Task: estimate the PBE+D3 result for a (0001)-oriented surface of beta-N4Si3 (5.8 Å film).
Answer: ionization potential (IP) 6.15 eV

Task: estimate the PBE result for a (11-20)-oriented surface of GeSeSn2Te2 (space group P3m1, No. 156) (6.5 Å film).
Answer: ionization potential (IP) 4.71 eV

Q: What does PBEsol give for an atomically thin sheet of gallium selenide (GaSe)?
A: The ionization potential (IP) is 5.88 eV.

Task: estimate the HSE06@PBE result for a (11-20)-oriented surface of CdPbSSe (space group R3m, No. 160) (6.2 Å film).
Answer: ionization potential (IP) 5.70 eV

Task: estimate the LDA result for an atomically thin sheet of γ-InSe (space group R3m, No. 160) (2 layers).
Answer: ionization potential (IP) 5.85 eV

Q: What does HSE03 give for a film, in (0001) orientation, of magnesium titanium oxide (MgTiO3) (about 9 Å thick)?
A: The ionization potential (IP) is 6.92 eV.

Task: estimate the HSE06@PBE result for a (010)-oriented surface of Al4As3Sb (space group Cm, No. 8) (4.1 Å film).
Answer: ionization potential (IP) 5.91 eV

Q: What does PBEsol give for a (010)-oriented surface of indium gallium phosphide (InGa2P3) (space group Imm2, No. 44) (5.9 Å film)?
A: The ionization potential (IP) is 5.35 eV.

Task: estimate the PBE result for a (11-20)-oriented surface of Al2AsInSb2 (space group P3m1, No. 156) (4.4 Å film).
Answer: ionization potential (IP) 5.17 eV

Q: What does r²SCAN give for the (010) surface of Mg2HgZnO4 (space group Amm2) (15.9 Å film)?
A: The ionization potential (IP) is 5.81 eV.

Q: What does PBE give for the (11-20) surface of AlBAs2 (space group R3m) (16.4 Å film)?
A: The ionization potential (IP) is 4.57 eV.

Task: estimate the r²SCAN+rVV10 result for a sheet of ZrNCl (space group R-3m) (1 layer).
Answer: ionization potential (IP) 6.93 eV

Q: What does PBE+D3(BJ) give for an atomically thin sheet of AsFMo (space group R3m, No. 160) (2 layers) (remark: doubtful)?
A: The ionization potential (IP) is 5.73 eV.

Q: What does PBE+D3 give for a (11-20)-oriented surface of CMgSSn (space group R3m, No. 160) (5.7 Å film)?
A: The ionization potential (IP) is 3.50 eV.

Q: What does PBEsol give for a (100)-oriented surface of SeTe (space group C2, No. 5) (22.3 Å film)?
A: The ionization potential (IP) is 5.11 eV.

Q: What does PBEsol give for a (100)-oriented surface of GePbSSe (space group Pmn21, No. 31) (6.0 Å film) (remark: doubtful: the cell's symmetry or starting geometry may have kept it from a lower structure)?
A: The ionization potential (IP) is 4.48 eV.

Q: What does r²SCAN give for the (100) surface of ZrO2 (space group Pca21) (10.6 Å film) (remark: doubtful: the cells may differ in a second way, such as a distortion that only some of them made, so their differences needn't come from the stated change)?
A: The ionization potential (IP) is 7.41 eV.

Task: estimate the HSE06@PBE result for a (010)-oriented surface of cadmium mercury zinc telluride (CdHg2Zn2Te5) (space group Cm, No. 8) (4.4 Å film).
Answer: ionization potential (IP) 5.55 eV

Task: estimate the WC result for a (11-20)-oriented surface of lithium tantalum niobium oxide (Li2TaNbO6) (space group R-3, No. 148) (7.8 Å film) (remark: doubtful: the cell's symmetry or starting geometry may have kept it from a lower structure).
Answer: ionization potential (IP) 6.88 eV

Task: estimate the LDA result for a (11-20)-oriented surface of magnesium zinc oxide (MgZnO2) (space group P3m1, No. 156) (4.9 Å film).
Answer: ionization potential (IP) 5.82 eV

Task: estimate the PBE+D3(BJ) result for an atomically thin sheet of MoSTe (space group Cm, No. 8) (2 layers) (remark: doubtful).
Answer: ionization potential (IP) 4.49 eV

Q: What does r²SCAN+rVV10 give for an atomically thin sheet of 4H-S2Sn (5 layers) (remark: doubtful)?
A: The ionization potential (IP) is 6.89 eV.
In experiments on S2Sn (P-3m1), the ionisation energy is 6.54 eV.

Q: What does PBE give for the (001) surface of CaWO4 (space group I41/a) (5.8 Å film)?
A: The ionization potential (IP) is 7.53 eV.

Q: What does PBE give for a (11-20)-oriented surface of gold gallium telluride (AuGaTe2) (space group R3m, No. 160) (9.1 Å film)?
A: The ionization potential (IP) is 5.06 eV.

Q: What does PBEsol give for an atomically thin sheet of hafnium titanium sulfide (Hf3TiS8)?
A: The ionization potential (IP) is 6.14 eV.

Q: What does PBEsol give for the (11-20) surface of LaY2LuO6 (space group P3m1) (5.5 Å film)?
A: The ionization potential (IP) is 4.07 eV.

Task: estimate the HSEsol result for a sheet of MgAl2H8 (space group P-3m1) (1 layer).
Answer: ionization potential (IP) 8.67 eV

Task: estimate the PBE result for a (010)-oriented surface of titanium oxide (TiO2) (space group Pnma, No. 62) (7.5 Å film).
Answer: ionization potential (IP) 7.71 eV
Measurements on TiO2 (phase not stated) find an ionisation energy of 7.3 eV.

Q: What does WC give for the (001) surface of α-cristobalite-like CO2 (space group P41212) (4.2 Å film)?
A: The ionization potential (IP) is 8.81 eV.

Task: estimate the HSE06@PBE result for an atomically thin sheet of O4PSb.
Answer: ionization potential (IP) 7.67 eV

Q: What does PBE give for a (010)-oriented surface of cadmium mercury zinc telluride (CdHgZnTe3) (space group Imm2, No. 44) (9.0 Å film)?
A: The ionization potential (IP) is 5.02 eV.

Task: estimate the PBEsol result for an atomically thin sheet of aluminum indium gallium selenide (Al4InGaSe6) (remark: doubtful).
Answer: ionization potential (IP) 5.89 eV